gas-phase reaction SnCl2(NH2)2 → SnCl(NH2)2 + Cl by a collision-limit estimate on CCSD(T)//PBE0-D3(BJ) (remark: not checked against measurements) => maximum possible log10 k∞ at 200 °C, k∞ in s⁻¹ -23.1, maximum possible log10 k∞ at 300 °C, k∞ in s⁻¹ -16.1, maximum possible log10 k∞ at 400 °C, k∞ in s⁻¹ -11.2
amorphous Si₃N₄ film surface with NH₂ and NH site densities of 4.3 and 4.3 nm⁻², respectively, reaction N-H* + Hf(MeCp)2Me(OMe) → N-Hf(MeCp)2Me* + MeOH (Hf(MeCp)2Me(OMe) = methoxo(methyl)bis(methylcyclopentadienyl)hafnium) at a full inhibitor layer of acetic acid (bound by AcOH + NH2* → C2H3O2* + NH3; 4.3 per nm²), in-plane cell area 1.16 nm² by r2SCAN+rVV10 (remark: a spectator ligand has slipped on or left its metal; one patch of a glass that a learned potential made; the slab has a lower form) => H–O distance between the reacting atoms in the transition state 1.12 angstrom, Hf–N distance between the reacting atoms in the transition state 2.55 angstrom, N–H distance between the reacting atoms in the transition state 1.47 angstrom, Hf–O distance between the reacting atoms in the transition state 2.10 angstrom
a free-standing (011) film of 8 cation layers cut from polar orthorhombic (Pca21) Hf0.5Zr0.5O2, polar axis c, Hf and Zr in alternate planes, with 3 NH3 taken up on each face per 37 Å² cell by one-shot HSE06 on r2SCAN+rVV10 orbitals and geometries (remark: not checked against measurements; some molecules are loosely bound and turn easily; sensitive to the arrangement of H; the k-mesh can miss a band edge) => IE (positive polar face) 4.30 eV, ionisation energy at the polarisation's negative face 5.23 eV, P+ surface electron affinity 0.76 eV, depth of the conduction band minimum below the vacuum level of the negative polar face 1.69 eV, calculated energy gap (counting any surface states) 3.54 eV
MoCl₃(NH₂) + Cl⁺ + 2e⁻ channel in the electron ionization of gas-phase MoCl₄(NH₂) by B2GP-PLYP-D3(BJ)//ωB97X-D3(BJ) (remark: not checked against measurements) => thermochemical threshold E_th(0 K) 15.52 eV
BO on Ni/Si-terminated NiSi(111) by optB88-vdW//rev-vdW-DF2 (remark: the same calculation in rev-vdW-DF2 missed its lab check) => formation energy E_f with respect to gaseous BH₃, H₂O and H₂ -2.15 eV
antipolar orthorhombic (Pbca) Hf0.5Zr0.5O2 with Al on 3.12% of the cation sites and F on 1.56% of the anion sites, stress-free, one quasi-random Zr16Hf15AlO63F cell by DFT (r2SCAN) (remark: not checked against measurements) => energy difference from the polar Pca2_1 phase, E − E(Pca2_1) -0.4 meV per formula unit
SF⁻ formation by electron attachment to gas-phase SF₂ with loss of a neutral fluorine atom by CCSD(T)//ωB97X-D3(BJ) (remark: not checked against measurements) => thermochemical threshold E_th(0 K) 1.56 eV
La₇Ni₃ (P6₃mc), crystal structure from r2SCAN by PBEsol + Boltzmann transport with a constant mean free path (remark: not checked against measurements) => transverse orbital magnetoresistance Δρ/ρ at Bλ = 100 T nm (averaged over three axes) 6.0 %, transverse orbital magnetoresistance Δρ/ρ at Bλ = 1000 T nm (averaged over three axes) 130 %, longitudinal orbital MR (three-axis average, field × mean free path = 100 T nm) 2.7 %, longitudinal orbital MR (three-axis average, field × mean free path = 1000 T nm) 36 %
vitreous Zn₂SiO₄, reaction Si-O + H2O → Si-OH + H-O of one molecule with one Si-O bond, at one 1.6 Å bond of the attacked SiO4 unit, selected for low transition-state energy, the leaving O bridging 1 Si and 1 Zn at an angle of 109° by PBE0-D3(BJ) on r2SCAN+rVV10 geometries (remark: not checked against measurements; a learned potential made the glass; other bonds change too; the search is unsure in glasses with a metal) => ΔE(free molecule + empty glass → pre-reaction complex) -1.05 eV
YAu (Cmcm), a < c < b by r2SCAN + Boltzmann transport with electron-phonon scattering (remark: this method missed its lab check on Hall coefficients for a constant mean free path; the functionals disagree on the Hall coefficient's sign) => 295 K ordinary Hall coeff. (low field, B along a, − for electrons, + for holes) -6.11 ×10⁻¹⁰ m³/C, ordinary Hall effect (OHE) coefficient in a weak b-axis magnetic field at 295 K (negative for electrons) -0.474 ×10⁻¹⁰ m³/C, ordinary weak-field Hall coefficient at 295 K with the field along the c axis (negative for electron-like carriers) 6.22 ×10⁻¹⁰ m³/C, ordinary Hall coefficient R_0 in the weak-field limit at 295 K, averaged over directions (negative for electron-like carriers) -0.120 ×10⁻¹⁰ m³/C
Pt (Fm-3m), Cd on Pt's site at the intrinsic stacking fault on (111) by DFT (r2SCAN) => QTAIM charge of Cd in the site adjacent to the fault plane 0.75 e, d_min(Cd–X) at the site nearest the fault plane, X = any neighboring atom 2.807 angstrom, Q_Bader(Cd), far from the fault 0.76 e, shortest interatomic distance to Cd at a site far from the fault 2.797 angstrom, relaxation volume at a bulk-like site far from the fault plane 2.8 Å³
amorphous In-Ga-Zn oxide (In:Ga:Zn = 1:4:1), O atom (bonded to 2 In and 1 Ga at 1.87 to 2.15 Å), defect-free, quenched sample 1 by LAK on r2SCAN geometries (remark: such values missed their lab check; a learned potential made the glass) => ¹⁷O C_Q 3.93 MHz
CH₃CHO(ads) → CH₃CO(ads) + H(ads) on CoSi₂(110) with mixed Co/Si termination by optB88-vdW//rev-vdW-DF2 (remark: the same calculation in rev-vdW-DF2 missed its lab check) => activation energy from the adsorbed reactant 0.87 eV, energy of the activated complex relative to the reactant in the gas phase -0.97 eV
nitrided SiO2 on Si(001), Si atom (bonded to 1 O at 1.65 Å, 1 N at 1.79 Å and 2 Si at 2.35 to 2.37 Å; 0.4 Å into the Si from the interface) in a stack by hybrid DFT (HSE06) (remark: one small model of the interface) => ground-state IAO charge of Si 0.95 e
monoclinic HfO₂ (P2₁/c), Mo in an interstitial position (Moᵢ), spin magnetic moments of 0 and 1 μB in charge states 0 and -1, respectively, metastable in charge state 0 by HISS => mass-weighted displacement ΔQ between charge states 0 and -1 6.01 amu^½ Å, maximum atomic displacement between charge states 0 and -1 0.46 angstrom
Si, substitutional Ba (BaSi) by DD-RSH-CAM => r_min(Ba–Si), charge state q = +1 2.86 angstrom, Δr(Ba) from the lattice site, q = +1 1.19 angstrom, r_min(Ba–Si), charge state q = 0 2.87 angstrom, Δr(Ba) from the lattice site, q = 0 1.20 angstrom, r_min(Ba–Si), charge state q = -1 3.00 angstrom, Δr(Ba) from the lattice site, q = -1 1.20 angstrom
amorphous 4:2:3 indium-gallium-zinc oxide, no defects by DFT (r2SCAN) (remark: such values missed their lab check, which had only other elements; a learned potential made the glass) => site- and sample-averaged magnitude of the quadrupolar coupling C_Q for ¹¹⁵In (6 quenched samples) 198 MHz, smallest site-averaged ¹¹⁵In C_Q magnitude among 6 quenched models 182 MHz, largest site-averaged ¹¹⁵In C_Q magnitude among 6 quenched models 209 MHz, scatter (1σ) of the mean size of the quadrupole coupling C_Q of ¹¹⁵In (over 6 quenched samples) 9 MHz
InGaZnO₄ (P2/m), substitutional Rh impurity at the Ga site (RhGa), cation-ordered cell, M = 1 μB at charge +1, M = 2 μB at charge 0 by hybrid DFT (HSE06) (remark: such values missed their lab check) => ΔE_rel at q = +1, initial geometry q = 0 1.11 eV, Huang–Rhys factor in charge state +1, starting from the geometry of charge state 0 30, 1D effective phonon energy ħΩ, charge +1, +1/0 CCD 33 meV, ΔE_rel at q = 0, initial geometry q = +1 1.22 eV, Huang–Rhys factor in charge state 0, starting from the geometry of charge state +1 34, 1D effective phonon energy ħΩ, charge 0, +1/0 CCD 32 meV
XeF₂ adsorbed on α-cristobalite SiO₂(101) with 4.9 × 10¹⁴ single silanols per cm², intact molecule, surface coverage 0.61 nm^-2 by ωB97M-V//r2SCAN+rVV10 (remark: the same calculation in r2SCAN+rVV10 missed its lab check; at best metastable, as a reacted form is lower in r2SCAN+rVV10) => adsorbate binding energy E_b (more negative = stronger binding) -0.63 eV
loss of one Cl atom from adsorbed SiCl₃F to the surface, forming SiCl₂F* and Cl*, on Si-terminated MoSi₂(112) in the tetragonal phase by RPBE//rev-vdW-DF2 (remark: not checked against measurements) => surface reaction energy ΔE, each adsorbate in its own cell -1.28 eV
Co(CO)₄(a) → Co(CO)₃(a) + CO(a), CoSi(100), Co/Si termination by rev-vdW-DF2 (remark: this method missed its lab check; it probably has a faster way to split; no saddle was found on the path; a reactant or product has no intact minimum) => apparent barrier along the proposed path, referenced to the gas-phase reactant -2.81 eV
TS2 (aqueous Ge–Si cleavage by OH⁻, Ge(GeH₃)₂(OH)-SiH₃ cluster model of SiGe), 3 further explicit waters, etchant at 1 mol/L, associative path; at this point: Ge-Si breaks by ωB97M-V/SMD//B3LYP-D4 => Ge-Si Wiberg bond order (bond to the leaving group) 0.12, IAO net charge q(Ge) of the central atom 0.87 e, IAO partial charge of the leaving silicon atom -0.30 e
Sr-doped tetragonal HfO₂ (P42/nmc, 6.25% cation substitution, 3.12% of O sites vacant for charge compensation) with dopants sequentially filling adjacent cation planes perpendicular to the b axis of the polar phase, fully relaxed Hf₃₀Sr₂O₆₂ supercell by HSE06 on r2SCAN+rVV10 geometries (remark: not checked against measurements; the tetragonal cell is distorted, and is tetragonal only on average) => HOMO energy relative to the polar Pca2_1 phase, anion-aligned 0.10 eV, CBM relative to the polar Pca21 phase's CBM, anion-aligned 0.68 eV
vacant Si site near the interface between a pseudomorphic Si₀.₅Ge₀.₅ layer and its Si(001) substrate, depth 0.7 Å in Si (interface 1), 1 Ge + 3 Si coordination by hybrid DFT (HSE06) (remark: one site in one model; the defect moves or rebonds away from this site) => net spin moment of the cell at charge -2 0.00 μ_B, minimum silicon–silicon separation across the vacancy in the -2 charge state 2.41 angstrom